Simulation summary

| Formula | Case | Method | Remark | ¹⁷O quadrupolar coupling constant C_Q [MHz] | Quadrupolar asymmetry |
|---|---|---|---|---|---|
| amorphous InGaZnO4 of low density (5.53 g/cm³) | O atom (bonded to 2 Ga and 1 Zn; 3.28 Å from the defect) at interstitial H (charge -1; as H on metal; nearest metals Zn at 1.6 Å, Zn at 1.7 Å, Zn at 2.5 Å, Zn at 2.9 Å and Zn at 3.1 Å) | r2SCAN | such values missed their lab check; a learned potential made the glass; usually not the lowest form at this charge; includes a lasting rearrangement of the glass | 4.96 | 0.36 |